Calculated properties

According to derived from AMSET without the carriers' screening of phonons (r2SCAN's bands fitted to HSE06's, with spin-orbit coupling), and from the phonons' Boltzmann equation (r2SCAN+rVV10), cubic Mg₃BiN (Pm3̄m, No. 221) (temperature: 300) has a peak figure of merit with holes at 600 K for the lattice scaled from 300 K of 0.18.